Compound & Space group & Theory & Density of states within about 0.2 eV of the Fermi energy [states/eV per atom] \\
\hline
ZrNbSiC & P-6m2 & r²SCAN & 0.460 \\